First-principles data

DFT (r2SCAN) predicts that SnPt₂Pu₂ in P4/mbm has a states at the Fermi level per eV per atom of its element (Pu 6d) of 0.49, a states at the Fermi level per eV per atom of its element (Pu 5f) of 1.93, a states at the Fermi level per eV per atom of its element (Pt 5d) of 0.16, a states at the Fermi level per eV per atom of its element (Sn 5s) of 0.034 and a states at the Fermi level per eV per atom of its element (Sn 5p) of 0.38.
DFT (r2SCAN) gives Ru₇Ca₂B₈ in P4₂/m a states at the Fermi level per eV per atom of its element (Ca 3d) of 0.13, a states at the Fermi level per eV per atom of its element (Ru 4d) of 0.49 and a states at the Fermi level per eV per atom of its element (B 2p) of 0.093.
DFT (r2SCAN) predicts that GaInZrSc in P4mm has a states at the Fermi level per eV per atom of its element (Sc 3d) of 1.06, a states at the Fermi level per eV per atom of its element (Zr 4d) of 1.07, a states at the Fermi level per eV per atom of its element (In 5s) of 0.029, a states at the Fermi level per eV per atom of its element (In 5p) of 0.24, a states at the Fermi level per eV per atom of its element (Ga 4s) of 0.034 and a states at the Fermi level per eV per atom of its element (Ga 4p) of 0.21.
DFT (r2SCAN) predicts that SnCuRh₂ in P4/mmm has a states at the Fermi level per eV per atom of its element (Rh 4d) of 0.70, a states at the Fermi level per eV per atom of its element (Cu 3d) of 0.35, a states at the Fermi level per eV per atom of its element (Sn 5s) of 0.022 and a states at the Fermi level per eV per atom of its element (Sn 5p) of 0.094.
DFT (r2SCAN) gives In₂Cd₂PtIrLi₂ in P-4m2 a states at the Fermi level per eV per atom of its element (Ir 5d) of 0.62, a states at the Fermi level per eV per atom of its element (Pt 5d) of 0.22, a states at the Fermi level per eV per atom of its element (Cd 4d) of 0.012, a states at the Fermi level per eV per atom of its element (In 5s) of 0.062 and a states at the Fermi level per eV per atom of its element (In 5p) of 0.49.
DFT (r2SCAN) predicts that Mo₁₁W in Immm has a states at the Fermi level per eV per atom of its element (W 5d) of 0.36 and a states at the Fermi level per eV per atom of its element (Mo 4d) of 0.46.
DFT (r2SCAN) gives GaSn2 in C2/m a states at the Fermi level per eV per atom of its element (Ga 4s) of 0.13, a states at the Fermi level per eV per atom of its element (Ga 4p) of 0.29, a states at the Fermi level per eV per atom of its element (Sn 5s) of 0.088 and a states at the Fermi level per eV per atom of its element (Sn 5p) of 0.41.
r2SCAN+rVV10 predicts that Zn₇Rb₄As₇ in Cmcm has a states at the Fermi level per eV per atom of its element (Zn 3d) of 0.009, a states at the Fermi level per eV per atom of its element (As 4s) of 0.002 and a states at the Fermi level per eV per atom of its element (As 4p) of 0.23.
DFT (r2SCAN) predicts that Zr₂YbH₇ in I4mm has a states at the Fermi level per eV per atom of its element (Yb 5d) of 0.058, a states at the Fermi level per eV per atom of its element (Yb 4f) of 0.29, a states at the Fermi level per eV per atom of its element (Zr 4d) of 0.28 and a states at the Fermi level per eV per atom of its element (H 1s) of 0.004.
DFT (r2SCAN) predicts that AuAgScCa in P4mm has a states at the Fermi level per eV per atom of its element (Ca 3d) of 0.58, a states at the Fermi level per eV per atom of its element (Sc 3d) of 1.00, a states at the Fermi level per eV per atom of its element (Ag 4d) of 0.049 and a states at the Fermi level per eV per atom of its element (Au 5d) of 0.076.
DFT (r2SCAN) gives SrLa2YRu in P4/mmm a states at the Fermi level per eV per atom of its element (Sr 4d) of 0.60, a states at the Fermi level per eV per atom of its element (La 5d) of 1.00, a states at the Fermi level per eV per atom of its element (La 4f) of 0.099, a states at the Fermi level per eV per atom of its element (Y 4d) of 0.64 and a states at the Fermi level per eV per atom of its element (Ru 4d) of 0.24.
r2SCAN+U gives MgMn2GaO6 in P1 a states at the Fermi level per eV per atom of its element (Mn 3d) of 0.043, a states at the Fermi level per eV per atom of its element (Ga 4s) of 0.00, a states at the Fermi level per eV per atom of its element (Ga 4p) of 0.001 and a states at the Fermi level per eV per atom of its element (O 2p) of 0.013.
DFT (r2SCAN) gives Ga₄Cu₃La₂Ge in P-4m2 a states at the Fermi level per eV per atom of its element (La 5d) of 0.65, a states at the Fermi level per eV per atom of its element (La 4f) of 0.078, a states at the Fermi level per eV per atom of its element (Cu 3d) of 0.11, a states at the Fermi level per eV per atom of its element (Ga 4s) of 0.035, a states at the Fermi level per eV per atom of its element (Ga 4p) of 0.31 and a states at the Fermi level per eV per atom of its element (Ge 4s) of 0.031.
r2SCAN+rVV10 gives IrTi₃Se₈ in R-3m a states at the Fermi level per eV per atom of its element (Ti 3d) of 0.36, a states at the Fermi level per eV per atom of its element (Ir 5d) of 0.65 and a states at the Fermi level per eV per atom of its element (Se 4p) of 0.32.
DFT (r2SCAN) gives AgNi₆Sc₁₂ in Im-3 a states at the Fermi level per eV per atom of its element (Sc 3d) of 1.05, a states at the Fermi level per eV per atom of its element (Ni 3d) of 0.35 and a states at the Fermi level per eV per atom of its element (Ag 4d) of 0.017.
DFT (r2SCAN) predicts that RhMoTi₂ in P4/mmm has a states at the Fermi level per eV per atom of its element (Ti 3d) of 0.45, a states at the Fermi level per eV per atom of its element (Mo 4d) of 0.88 and a states at the Fermi level per eV per atom of its element (Rh 4d) of 0.25.
r2SCAN+rVV10 predicts that CuSbAsTe in R-3m has a states at the Fermi level per eV per atom of its element (Cu 3d) of 0.29, a states at the Fermi level per eV per atom of its element (Sb 5s) of 0.046, a states at the Fermi level per eV per atom of its element (Sb 5p) of 0.085, a states at the Fermi level per eV per atom of its element (As 4s) of 0.011, a states at the Fermi level per eV per atom of its element (As 4p) of 0.15 and a states at the Fermi level per eV per atom of its element (Te 5s) of 0.006.
DFT (r2SCAN) predicts that ZnCoMn in P3m1 has a states at the Fermi level per eV per atom of its element (Mn 3d) of 0.83, a states at the Fermi level per eV per atom of its element (Co 3d) of 0.64 and a states at the Fermi level per eV per atom of its element (Zn 3d) of 0.015.
DFT (r2SCAN) predicts that Cu₃PdLa₄ in Pmm2 has a states at the Fermi level per eV per atom of its element (La 5d) of 1.14, a states at the Fermi level per eV per atom of its element (La 4f) of 0.11, a states at the Fermi level per eV per atom of its element (Pd 4d) of 0.13 and a states at the Fermi level per eV per atom of its element (Cu 3d) of 0.076.
DFT (r2SCAN) predicts that PtCoLa₂C in P4/mmm has a states at the Fermi level per eV per atom of its element (La 5d) of 0.49, a states at the Fermi level per eV per atom of its element (La 4f) of 0.053, a states at the Fermi level per eV per atom of its element (Co 3d) of 0.50, a states at the Fermi level per eV per atom of its element (Pt 5d) of 0.16 and a states at the Fermi level per eV per atom of its element (C 2p) of 0.13.
DFT (r2SCAN) gives Zn₂Ba in Imma a states at the Fermi level per eV per atom of its element (Ba 5d) of 0.89 and a states at the Fermi level per eV per atom of its element (Zn 3d) of 0.005.
r2SCAN+rVV10 gives Y₄P₂Te in R-3m a states at the Fermi level per eV per atom of its element (Y 4d) of 0.64, a states at the Fermi level per eV per atom of its element (P 3p) of 0.041, a states at the Fermi level per eV per atom of its element (Te 5s) of 0.001 and a states at the Fermi level per eV per atom of its element (Te 5p) of 0.061.
DFT (r2SCAN) predicts that Ti₄BBi₂ in I4/mcm has a states at the Fermi level per eV per atom of its element (Ti 3d) of 0.90, a states at the Fermi level per eV per atom of its element (B 2p) of 0.047, a states at the Fermi level per eV per atom of its element (Bi 6s) of 0.009 and a states at the Fermi level per eV per atom of its element (Bi 6p) of 0.19.
DFT (r2SCAN) predicts that Al₉Co₂Ba in P6/mmm has a states at the Fermi level per eV per atom of its element (Ba 5d) of 0.16, a states at the Fermi level per eV per atom of its element (Co 3d) of 0.18 and a states at the Fermi level per eV per atom of its element (Al 3p) of 0.094.
DFT (r2SCAN) predicts that ordered Ag₃Ga₀.₅Al₀.₅ in P4/mmm has a states at the Fermi level per eV per atom of its element (Ag 4d) of 0.053, a states at the Fermi level per eV per atom of its element (Ga 4s) of 0.087, a states at the Fermi level per eV per atom of its element (Ga 4p) of 0.63 and a states at the Fermi level per eV per atom of its element (Al 3p) of 0.53.
DFT (r2SCAN) predicts that Pd7ZnSb2 in I4/mmm has a states at the Fermi level per eV per atom of its element (Pd 4d) of 0.22, a states at the Fermi level per eV per atom of its element (Zn 3d) of 0.013, a states at the Fermi level per eV per atom of its element (Sb 5s) of 0.051 and a states at the Fermi level per eV per atom of its element (Sb 5p) of 0.50.
DFT (r2SCAN) gives ZrInNiS₃ in P-1 a states at the Fermi level per eV per atom of its element (Ni 3d) of 0.62, a states at the Fermi level per eV per atom of its element (In 5s) of 0.037, a states at the Fermi level per eV per atom of its element (In 5p) of 0.037, a states at the Fermi level per eV per atom of its element (Zr 4d) of 0.091 and a states at the Fermi level per eV per atom of its element (S 3p) of 0.12.
DFT (r2SCAN) gives ZrAgB in R3m a states at the Fermi level per eV per atom of its element (Zr 4d) of 0.66, a states at the Fermi level per eV per atom of its element (Ag 4d) of 0.032 and a states at the Fermi level per eV per atom of its element (B 2p) of 0.074.
r2SCAN+rVV10 gives KTc2Cl11 in P-1 a states at the Fermi level per eV per atom of its element (Tc 4d) of 1.36 and a states at the Fermi level per eV per atom of its element (Cl 3p) of 0.39.
DFT (r2SCAN) predicts that RhNiSi in Pnma has a states at the Fermi level per eV per atom of its element (Ni 3d) of 0.69, a states at the Fermi level per eV per atom of its element (Rh 4d) of 0.80 and a states at the Fermi level per eV per atom of its element (Si 3p) of 0.28.
DFT (r2SCAN) predicts that Zr₃HfC₂S₂ in P3m1 has a states at the Fermi level per eV per atom of its element (Hf 5d) of 0.23, a states at the Fermi level per eV per atom of its element (Zr 4d) of 0.31, a states at the Fermi level per eV per atom of its element (C 2p) of 0.030 and a states at the Fermi level per eV per atom of its element (S 3p) of 0.030.
DFT (r2SCAN) gives Mg₇La₄Ge₆ in C2/m a states at the Fermi level per eV per atom of its element (La 5d) of 0.75, a states at the Fermi level per eV per atom of its element (La 4f) of 0.063, a states at the Fermi level per eV per atom of its element (Ge 4s) of 0.010 and a states at the Fermi level per eV per atom of its element (Ge 4p) of 0.15.